DFT results

Task: estimate the r2SCAN+rVV10 result for fcc Ag (111) grown on zinc-blende AlSb (111)B, lattice match 2.
Answer: shortest distance across 2.58 Å and interface dipole 0.476 eV

Task: estimate the r2SCAN+rVV10 result for ZrSi2-type HfGe₂ (010) grown on cubic SrTiO₃ (100).
Answer: shortest distance across 2.00 Å and interface dipole 2.36 eV

Q: What does r2SCAN+rVV10 give for tetragonal Mo₃B₂ (110) grown on cubic C (110), lattice match 2?
A: The shortest distance across is 1.56 Å.

Q: What does r2SCAN+rVV10 give for hexagonal Ru (0001) grown on hexagonal Si₃N₄ (101̄0)?
A: The shortest distance across is 2.10 Å and the interface dipole is -0.252 eV.

Task: estimate the r2SCAN+rVV10 result for cubic TiN (100) grown on hexagonal BN (0001).
Answer: shortest distance across 3.30 Å and interface dipole 0.391 eV

Task: estimate the r2SCAN+rVV10 result for monoclinic TaTe₂ (201̄) grown on cubic Ca₃SnO (100).
Answer: shortest distance across 3.04 Å and interface dipole 2.84 eV

Task: estimate the r2SCAN+rVV10 result for fcc Al (111) grown on scheelite-type CaZnF₄ (112).
Answer: shortest distance across 1.82 Å and interface dipole 0.335 eV

Task: estimate the r2SCAN+rVV10 result for tetragonal NbPd₃ (112) grown on tetragonal SnO₂ (100), lattice match 2.
Answer: shortest distance across 1.82 Å and interface dipole -1.48 eV

Q: What does r2SCAN+rVV10 give for tetragonal BaNb₇O₉ (001) grown on tetragonal Ba₃TiS₅ (001)?
A: The shortest distance across is 2.44 Å and the interface dipole is -0.730 eV.

Q: What does r2SCAN+rVV10 give for tetragonal Hf₂Si (101) grown on hexagonal AlN (101̄0)?
A: The shortest distance across is 2.11 Å and the interface dipole is 0.146 eV.

Task: estimate the r2SCAN+rVV10 result for fcc Pd (111) grown on InSe (0001) [P6₃/mmc].
Answer: shortest distance across 2.44 Å and interface dipole 0.642 eV

Task: estimate the r2SCAN+rVV10 result for fcc Pt (110) grown on cubic AgSbF₆ (110).
Answer: shortest distance across 2.23 Å and interface dipole -2.53 eV

Q: What does r2SCAN+rVV10 give for C15 MgCu₂ (100) grown on cubic NaF (100)?
A: The shortest distance across is 2.01 Å and the interface dipole is 1.94 eV.

Task: estimate the r2SCAN+rVV10 result for bcc W (110) grown on cubic SrTiO₃ (110).
Answer: shortest distance across 2.02 Å and interface dipole 0.979 eV

Task: estimate the r2SCAN+rVV10 result for tetragonal TaP (101) grown on rock-salt MgO (100), lattice match 2.
Answer: shortest distance across 2.07 Å and interface dipole 1.53 eV

Task: estimate the r2SCAN+rVV10 result for bcc K (110) grown on hexagonal AlN (112̄0).
Answer: shortest distance across 2.80 Å and interface dipole -0.566 eV

Task: estimate the r2SCAN+rVV10 result for cubic FeCo (110) grown on rhombohedral B (112̄0).
Answer: shortest distance across 1.98 Å and interface dipole 0.785 eV

Q: What does r2SCAN+rVV10 give for rutile RuO₂ (110) grown on rhombohedral MgPdF₆ (213̄2̄)?
A: The shortest distance across is 1.98 Å and the interface dipole is -2.02 eV.

Q: What does r2SCAN+rVV10 give for Cmcm ZrSi(010) on F-43m CdSe(100)?
A: The shortest distance across is 2.48 Å and the interface dipole is -1.40 eV.

Q: What does r2SCAN+rVV10 give for P213 RhSi(100) on Cm AlGa3N4(010) [wurtzite (11-20)]?
A: The shortest distance across is 1.75 Å and the interface dipole is 0.241 eV.

Task: estimate the r2SCAN+rVV10 result for I4/m Ta4N5(001) on Fm-3m MgO(100).
Answer: shortest distance across 2.12 Å and interface dipole 1.48 eV

Task: estimate the r2SCAN+rVV10 result for fcc Ag (100) grown on cubic CaS (100).
Answer: shortest distance across 2.73 Å and interface dipole 1.25 eV

Task: estimate the r2SCAN+rVV10 result for cubic NbC (100) grown on cubic KCl (100), lattice match 2.
Answer: shortest distance across 3.07 Å and interface dipole 0.896 eV

Q: What does r2SCAN+rVV10 give for hcp Tl (0001) grown on hexagonal AlN (0001)A?
A: The shortest distance across is 2.41 Å and the interface dipole is 0.920 eV.

Task: estimate the r2SCAN+rVV10 result for fcc Ag (110) grown on cubic MgAl₂O₄ (110).
Answer: shortest distance across 2.28 Å and interface dipole 0.367 eV

Task: estimate the r2SCAN+rVV10 result for hexagonal MoS₂ (0001) grown on cubic Cu₃NbS₄ (110).
Answer: shortest distance across 2.20 Å

Task: estimate the r2SCAN+rVV10 result for cubic RuAl (100) grown on cubic CdS (100), lattice match 2.
Answer: shortest distance across 2.29 Å and interface dipole -1.70 eV

Q: What does r2SCAN+rVV10 give for C15 NdMg₂ (111) grown on hexagonal AlN (0001)A?
A: The shortest distance across is 2.38 Å and the interface dipole is 0.0555 eV.

Task: estimate the r2SCAN+rVV10 result for fcc Pt (111) grown on rock-salt LuN (100).
Answer: shortest distance across 2.18 Å and interface dipole 2.59 eV

Task: estimate the r2SCAN+rVV10 result for hexagonal Ru (0001) grown on tetragonal ZrO₂ (101).
Answer: shortest distance across 2.09 Å and interface dipole 0.602 eV

Q: What does r2SCAN+rVV10 give for tetragonal WSi₂ (101) grown on hexagonal AlN (0001)A, lattice match 2?
A: The shortest distance across is 1.83 Å.

Task: estimate the r2SCAN+rVV10 result for P63/mmc La(0001) on Pbam Bi2Al4O9(010).
Answer: shortest distance across 2.21 Å and interface dipole 0.875 eV